- a-InGaZnO4 (low density, 5.24 g/cc), Zn atom (bonded to 4 O; 3.98 Å from the defect) at an O vacancy holding one H (charge +1; as H on metal; the missing O was bonded to 1 In, 1 Ga and 1 Zn; nearest metals Zn at 1.8 Å, In at 2.0 Å, Ga at 2.8 Å, Zn at 3.0 Å and Zn at 3.3 Å): DFT-r2SCAN (remark: such values missed their lab check; a learned potential made the glass; the structure isn't a minimum in HSE06) ⁶⁷Zn quadrupole coupling C_Q (eQV_zz/h) -13.8 MHz, asymmetry parameter η of the electric field gradient tensor 0.78